First-principles data

TASK on r2SCAN geometries gives Si3Ge (P-4m2) with Te on 3.12% of the Ge sites (3.8×10²⁰ cm⁻³) (ordered alloy, periodic array of neutral dopants, at the undoped r2SCAN lattice, no spin-orbit coupling) (remark: the same calculation in HSE06 missed its lab check; the sampled k-points may miss some valleys) a Fermi level position above the VBM of 1.061 eV.

HSE06 on r2SCAN geometries predicts that Si3Ge (P-4m2) with Bi on 3.12% of the Ge sites (3.8×10²⁰ cm⁻³) (ordered alloy, periodic array of neutral dopants, at the undoped r2SCAN lattice, no spin-orbit coupling) (remark: this method missed its lab check; the Fermi level is uncertain; the sampled k-points may miss some valleys) has a Fermi level position above the VBM of 1.096 eV.